Calculated properties

crystal & system & method & remark & axial ⁹¹Zr hyperfine coupling b (A∥ = a + 2b) [MHz] \\
\hline
monoclinic ZrO₂ & O-site Cl, charge 0, spin 1/2, on the O site with 3 Zr at a mean 2.09 Å, about C1 symmetry, nucleus: Zr with 7 O at 2.03 to 2.32 Å, 4.02 Å from the atom with the most spin & r2SCAN on HSE06 geometries & hardly checked against measurements for such a metal; the orbital term is left out, and may be large; the isotropic part lacks core polarization; in a test radical the isotropic part was over 25% off the all-electron value & 0.94 \\